Calculated properties

| crystal | system | theory | remark | E$_{seg}$ vs. substitutional solute in bulk Mo (E$_{seg}$ < 0: segregation favored) [eV] |
|---|---|---|---|---|
| Nb at the bcc Mo Σ11 (332)[1$\bar{1}$0] symmetric tilt boundary | substituting for Mo 2.5 Å from the boundary plane, one solute atom per 0.93 nm² | r2SCAN meta-GGA | this method missed its lab check | 0.12 |